{"compound": "CaCoNiGe₂", "space_group": "I-4m2", "system": "under biaxial strain of -3% in the (001) plane, other dimensions fixed", "method": "GGA-PBEsol", "density of states within about 0.2 eV of the Fermi energy [states/eV per atom]": 0.725, "highest spin moment of any atom [Bohr magnetons]": 0.001, "strain energy per atom [meV per atom]": 20.37, "mean in-plane stress (negative in compression) [GPa]": -7.004}